Relaxed structures from a DFT study of interstitial F next to interstitial H in In2O3 (Ia-3)

They can include metastable forms and reference structures, such as a clean host or a free molecule. Learned potentials proposed many of the starting structures, and made any amorphous part.

A periodic cell (FHIn64O96), relaxed in HSE06:
162
Lattice="0 -10.157 -10.157 0 -10.157 10.157 -10.157 0 10.157" pbc="T T T"
In -2.215 -10.159 -7.596
O -0.963 -11.581 -6.421
O -1.419 -8.822 -6.044
In -2.536 -12.357 -5.071
O -1.408 -13.887 -4.111
O -3.666 -8.826 -4.106
O -4.112 -11.586 -3.72
O -1.346 -11.129 -3.657
O -0.987 -6.514 -3.742
In -2.167 -15.232 -2.548
In -2.884 -10.159 -2.536
In -2.207 -5.093 -2.534
In -5.053 -12.717 -2.176
O -3.659 -14.273 -1.416
O -6.541 -11.157 -1.367
O -1.347 -9.185 -1.425
O -1.013 -3.67 -1.36
O -0.937 -13.8 -1.343
O -4.116 -8.741 -1.344
O -1.413 -16.564 -0.967
O -3.689 -11.498 -0.964
O -1.408 -6.424 -0.969
In -4.995 -15.296 0.016
In -2.526 -13.044 0
In -5.091 -10.144 -0.005
In -2.532 -7.958 -0.001
In -5.066 -5.068 -0.002
In -2.523 -2.862 -0.01
In -7.465 -12.489 0.111
In -10.15 -10.039 0.131
O -3.628 -16.599 1
O -1.423 -11.496 0.955
O -6.493 -8.81 0.973
O -3.648 -6.416 0.968
O -1.403 -1.317 0.997
O -8.764 -11.166 1.311
O -0.968 -8.74 1.34
O -4.087 -3.647 1.343
O -1.01 -18.845 1.37
O -1.33 -14.269 1.421
O -4.071 -13.823 1.372
O -5.989 -11.566 1.383
O -3.732 -9.18 1.417
O -6.409 -6.043 1.415
O -1.326 -4.092 1.41
In -5.068 -7.611 2.196
In -7.258 -10.159 2.532
In -2.194 -10.155 2.533
In -2.874 -5.07 2.536
In -2.869 -15.229 2.554
In -5.048 -12.708 2.912
In -10.145 -7.618 2.887
In -0.002 -7.617 2.877
In -5.075 -2.547 2.884
O -1.349 -16.23 3.645
O -8.819 -9.221 3.624
O -4.102 -16.662 3.744
O -6.41 -14.27 3.667
O -0.969 -11.58 3.717
O -3.73 -11.121 3.665
O -6.052 -8.732 3.73
O -4.104 -6.492 3.732
O -1.339 -6.04 3.653
O -6.413 -4.118 3.655
O -3.738 -0.978 3.673
O -9.18 -13.81 3.757
O -3.647 -13.896 4.132
O -6.5 -11.504 4.104
O -1.419 -8.806 4.1
O -8.726 -6.453 4.068
O -3.659 -3.735 4.116
In -0.013 -15.275 5.023
In -2.546 -17.448 5.084
In -10.151 -15.23 5.078
In -5.076 -15.244 5.086
In -7.612 -13.041 5.084
In -2.541 -12.339 5.082
In -10.153 -10.162 5.079
In -5.088 -10.151 5.074
In -0.001 -10.172 5.063
In -7.611 -7.954 5.078
In -2.54 -7.268 5.074
In -5.084 -5.081 5.094
In -7.621 -2.914 5.053
In -5.086 -0.018 5.089
O -6.502 -16.591 6.05
O -1.429 -13.912 6.023
O -8.731 -11.497 6.05
O -3.68 -8.796 6.039
O -6.503 -6.412 6.057
O -8.798 -4.233 6.333
O -6.044 -13.82 6.423
O -4.132 -11.572 6.421
O -9.187 -8.73 6.406
O -0.96 -6.497 6.414
O -6.421 -19.355 6.511
O -3.741 -16.217 6.506
O -8.805 -14.264 6.503
O -1.384 -11.097 6.457
O -6.43 -9.185 6.492
O -3.725 -6.042 6.498
O -6.061 -3.652 6.456
In -5.08 -17.777 7.275
In -10.144 -12.692 7.273
In -5.101 -7.595 7.267
In -7.266 -15.231 7.617
In -7.96 -10.149 7.615
In -2.928 -10.135 7.601
In -7.296 -5.002 7.67
In -10.151 -17.752 7.964
In -5.079 -12.696 7.964
H -0.32 -10.565 8.014
In -10.152 -7.61 7.956
F -8.537 -3.099 8.584
O -8.804 -16.199 8.727
O -3.744 -14.259 8.732
O -6.42 -11.125 8.734
O -1.384 -9.126 8.719
O -8.808 -6.047 8.74
O -6.039 -16.651 8.812
O -9.179 -11.563 8.808
O -4.142 -8.726 8.812
O -6.056 -6.496 8.82
O -8.729 -18.943 9.214
O -6.494 -13.889 9.186
O -3.652 -11.488 9.186
O -8.735 -8.805 9.178
O -6.276 -3.769 9.289
In -7.615 -12.347 10.148
In -10.153 -10.15 10.15
In -2.562 -7.952 10.134
In -10.127 -5.049 10.138
In -7.601 -17.412 10.155
In -10.147 -15.229 10.151
In -5.086 -10.159 10.16
In -7.608 -7.273 10.161
O -8.723 -13.891 11.104
O -6.505 -8.826 11.137
O -8.7 -3.766 11.215
O -9.181 -16.66 11.488
O -6.047 -11.587 11.503
O -9.181 -6.505 11.498
O -8.812 -11.124 11.57
O -3.739 -9.193 11.578
O -6.399 -6.077 11.601
In -10.154 -12.694 12.331
In -5.078 -7.635 12.372
In -10.148 -2.549 12.361
In -7.957 -15.233 12.676
In -7.275 -10.168 12.698
In -7.943 -5.113 12.725
O -9.192 -13.828 13.838
O -8.812 -9.193 13.819
O -6.05 -8.751 13.907
O -6.5 -11.513 14.264
O -8.738 -6.433 14.273
In -7.62 -7.971 15.237
O -8.738 -11.544 16.203
O -9.19 -8.745 16.583
In -10.125 -12.835 17.358
In -7.967 -10.145 17.76
O -9.808 -11.102 18.632
